Computed values

Calculations on the (11-20) surface of InAuNiSn in P3m1 (t_film = 6.3 Å) with GGA-PBE yield a work function of 4.39 eV.

With GGA-PBE, we obtain for the (001) surface of orthorhombic PtSi in Pnma (9.0 Å film) a work function of 4.80 eV. In experiments on PtSi (Pnma), the work function is 4.97 eV.

With r²SCAN, we obtain for a free-standing 2D crystal of HfTe2 in P-3m1 (3L) a work function of 4.85 eV.

Calculations on the (100) surface of RuIr2Si6 in I4/mmm (t_film = 5.9 Å) with GGA-PBEsol yield a work function of 4.81 eV.